Simulation summary

| Crystal | Space group | Case | Theory | Result |
|---|---|---|---|---|
| OsAl2 | I4/mmm | - | r²SCAN | average on-site force constant of Os 293 N/m; average on-site force constant of Al 186 N/m |
| SrTeO4 | Pbcn | holes | r²SCAN+SOC | maximum PF/τ at room temperature 17 ×10¹⁰ W/(m K² s); maximum PF/τ at 600 K 26 ×10¹⁰ W/(m K² s); maximum PF/τ at 900 K 25 ×10¹⁰ W/(m K² s) |